Calculated properties

According to DFT-r2SCAN, ZnNi9Fe2 in P4/mmm has an unscreened Drude plasma frequency ħω_p of 5.75 eV, a minimum unscreened plasma energy over polarizations of 5.65 eV, a lowest volume plasmon energy Ep of 11.29 eV, a plasmonic quality factor −ε1/ε2 at 633 nm of 0.49, a solar absorptance of an opaque sample of 31 % and a T_vis of a 10 nm film of 16 %.
At the DFT-r2SCAN level, Pd8Ti2Mg in C2/m shows an unscreened Drude plasma frequency ħω_p of 3.01 eV, a minimum unscreened plasma energy over polarizations of 2.79 eV, a lowest volume plasmon energy Ep of 8.76 eV, a solar absorptance of an opaque sample of 38 %, a T_vis of a 10 nm film of 16 % and a hyperbolic spectral bandwidth Δ(ħω) of 0.00 eV.
According to DFT-r2SCAN, Hf2MgC in P63/mmc has an unscreened Drude plasma frequency ħω_p of 4.09 eV, a minimum unscreened plasma energy over polarizations of 2.27 eV, a lowest volume plasmon energy Ep of 15.22 eV, a plasmonic quality factor −ε1/ε2 at 633 nm of 0.12, a solar absorptance of an opaque sample of 47 % and a T_vis of a 10 nm film of 37 %.
According to DFT-r2SCAN, BaPd4Al8 in I4/mmm has an unscreened Drude plasma frequency ħω_p of 4.27 eV, a minimum unscreened plasma energy over polarizations of 3.63 eV, a lowest volume plasmon energy Ep of 14.86 eV, a plasmonic quality factor −ε1/ε2 at 633 nm of 0.05, a solar absorptance of an opaque sample of 40 % and a T_vis of a 10 nm film of 25 %.
At the DFT-r2SCAN level, AgCu3Ba2As4 in P-4m2 shows an unscreened Drude plasma frequency ħω_p of 4.13 eV, a minimum unscreened plasma energy over polarizations of 2.20 eV, a lowest volume plasmon energy Ep of 12.66 eV, a solar absorptance of an opaque sample of 51 %, a T_vis of a 10 nm film of 53 % and a hyperbolic spectral bandwidth Δ(ħω) of 0.00 eV.
At the r2SCAN+rVV10 level, MnCaC in P4/nmm shows an unscreened Drude plasma frequency ħω_p of 2.28 eV, a minimum unscreened plasma energy over polarizations of 0.70 eV, a lowest volume plasmon energy Ep of 11.37 eV, a plasmonic quality factor −ε1/ε2 at 633 nm of 0.37, a solar absorptance of an opaque sample of 52 % and a T_vis of a 10 nm film of 48 %.
At the DFT-r2SCAN level, IrRhCaSi2 in I-4m2 shows an unscreened Drude plasma frequency ħω_p of 4.57 eV, a minimum unscreened plasma energy over polarizations of 4.16 eV, a lowest volume plasmon energy Ep of 15.43 eV, a solar absorptance of an opaque sample of 47 %, a T_vis of a 10 nm film of 30 % and a hyperbolic spectral bandwidth Δ(ħω) of 0.00 eV.
At the DFT-r2SCAN level, Al2AgV in P4/mmm shows an unscreened Drude plasma frequency ħω_p of 3.33 eV, a minimum unscreened plasma energy over polarizations of 2.68 eV, a lowest volume plasmon energy Ep of 16.51 eV, a solar absorptance of an opaque sample of 45 %, a T_vis of a 10 nm film of 24 % and a hyperbolic spectral bandwidth Δ(ħω) of 0.00 eV.